First-principles data

With r2SCAN meta-GGA, we obtain for polar orthorhombic (Pca21) HfO2 with La on 6.25% of the cation sites and V on 6.25% of the cation sites (stress-free, one quasi-random Hf28La2V2O64 cell, uniform polarization reversal with the polar and spacer layers swapping roles) (remark: not checked against measurements) a reaction energy of polarization switching, E_final − E_initial, without dopant rearrangement of 2.8 meV per formula unit and a spontaneous polarization Ps (half the switched charge along c) of 40.2 μC/cm².